| Crystal | System | Functional | Remark | Relative Gibbs energy of TS3 (Ge-O scission, 25 °C, separated reactants = 0) [kJ/mol] |
|---|---|---|---|---|
| aqueous GeCl(OH)2-OGeH3 + H3PO4 reaction (Ge–O cleavage, GeO2 cluster model) | with 3 extra explicit water molecules and 1 M etchant, via an associative route | ωB97M-V/C-PCM//B3LYP-D4 | this method missed its lab check; in ωB97M-V/SMD it lies below a neighboring minimum, so is no barrier from that side | 32.0 |